Task: estimate the HSE06 result for Mg3SeO2 in Cmc21, No. 36.
Answer: conduction-band effective mass 0.25 m_0

Task: estimate the PBEsol result for Zn2Al3InO8 in R-3m, No. 166.
Answer: conduction-band effective mass 0.30 m_0

Q: What does r²SCAN give for Ge2O3 in R-3, No. 148?
A: The conduction-band effective mass is 1.19 m_0.

Task: estimate the r²SCAN result for Cu2HgSiSe4 in I-42m, No. 121 (remark: doubtful: the gap is so narrow that the bands may be inverted).
Answer: conduction-band effective mass 0.05 m_0